## Co3NiSi4 (space group P21), +3% biaxial strain in the (100) plane
PET-OMat-S (machine-learned potential) results
strain energy: 20.44 meV atom⁻¹
mean in-plane stress (negative in compression): 9.483 GPa

## CdZn2S2Te (space group P3m1), +1% biaxial strain in the (11-20) plane, other dimensions held
Stillinger-Weber (force field) results
strain energy: 2.786 meV atom⁻¹
mean in-plane stress (negative in compression): 1.798 GPa

## Sc2Cd3SnO8 (space group Cm), +1% uniaxial strain along [001]
SevenNet-0+D3(BJ) (machine-learned potential) results
strain energy: 0.381 meV atom⁻¹
axial stress under uniaxial loading (tensile positive): 0.889 GPa

## hexagonal ZrMoN2 (space group P-6m2, No. 187), -1% (0001) biaxial strain
PET-OMAD-S (machine-learned potential) results
strain energy: 2.769 meV atom⁻¹
mean in-plane stress (negative in compression): -4.230 GPa

## InAlAsN (space group Pmm2), +1.5% biaxial strain in the (001) plane, other dimensions held
PET-OMAD-S (machine-learned potential) results
remark: doubtful: it relaxed to a cell whose proportions differ from the given one's by over 8%
strain energy: 5.103 meV atom⁻¹
mean in-plane stress (negative in compression): 2.901 GPa

## CdZnGa4O8 (space group F-43m), +2.4% uniaxial strain along [110], other dimensions held
GGA-PBEsol results
strain energy: 4.966 meV atom⁻¹
axial stress under uniaxial loading (tensile positive): 6.362 GPa

## Mg2Zn5O7 (space group R3m), -0.5% biaxial strain in the (10-10) plane
r²SCAN results
strain energy: 0.380 meV atom⁻¹
mean in-plane stress (negative in compression): -0.974 GPa

## monoclinic ordered Ge0.75Si0.25O2 (space group P2, No. 3), -2.25% (100) biaxial strain
GGA-PBEsol results
strain energy: 14.65 meV atom⁻¹
mean in-plane stress (negative in compression): -11.70 GPa

## hcp cobalt, (0001) plane strained biaxially by +1.6%, remaining dimensions unchanged
MEAM (force field) results
strain energy: 7.772 meV atom⁻¹
mean in-plane stress (negative in compression): 6.753 GPa

## CaCu2O2 (space group I41/amd), +1% biaxial strain in the (001) plane
PET-OMat-S+D3(BJ) (machine-learned potential) results
strain energy: 0.808 meV atom⁻¹
mean in-plane stress (negative in compression): 0.986 GPa

## S (space group Pm-3m), +1% uniaxial strain along [111]
PET-OMat-S (machine-learned potential) results
strain energy: 0.280 meV atom⁻¹
axial stress under uniaxial loading (tensile positive): 0.530 GPa

## cubic cesium fluorosilicate (space group Fm-3m, No. 225), uniaxial strain ∥ [111]: -1%
DFT-LDA results
strain energy: 0.160 meV atom⁻¹
axial stress under uniaxial loading (tensile positive): -0.284 GPa